First-principles data

Crystal  experimental value  Method  Formation energy [eV per atom]
rhombohedral LaAlO3  formation enthalpy -1801.6 kJ/mol (perovskite, 298 K)  r2SCAN+rVV10  -3.71